- KBaSb (F-43m): PET-OMat-S (machine-learned potential) formation energy from the elements -0.77 eV atom⁻¹
- Ga$_2$Al$_3$P$_4$As (Imm2, no. 44): SevenNet-0 (machine-learned potential) formation energy from the elements -0.53 eV atom⁻¹